When an extra Ag atom in hydrogenated amorphous silicon carbonitride (SiCN:H) with 21% H (charge -1, mean over cells' lowest sites) is calculated with r²SCAN (remark: the glass is a bond-switching model; the guest binds to a flaw of the glass in some cells), the electrons lost by Ag according to Bader charge analysis is 0.06 e and the total magnetisation is 0.0 μ_B.

We ran r²SCAN on interstitial Ag in amorphous La2O3 (+1 charge state, average over supercells) (remark: a learned potential made the glass) and found that its Bader charge of Ag in the initial state of the migration is 0.45 e, its total magnetization at the starting point of the migration path is 0.0 μ_B and its nearest-neighbor distance of Ag in the initial state of migration is 2.09 Å.

When Ag migration by the interstitial mechanism in Mo2C [Pbcn] (axes a < c < b) is calculated with r²SCAN, the Bader atomic charge of silver in the transition-state configuration is -0.24 e, the transition-state silver magnetic moment is 0 μ_B, the relaxation volume at the saddle point is 18.8 Å^3, the d_min(Ag-Mo) at the TS is 2.36 Å and the d_min(Ag-C) at the TS is 2.68 Å.

We ran r²SCAN on interstitial Ag in a-SiCN:H with 39 at.% H (+1 charge state, average over supercells) (remark: the glass is a bond-switching model) and found that its Bader charge of Ag in the initial state of the migration is 0.55 e, its total magnetization at the starting point of the migration path is 0.0 μ_B, its nearest-neighbor distance of Ag in the initial state of migration is 2.25 Å and its network deformation energy of the glass in the initial configuration of the diffusion hop is 0.42 eV.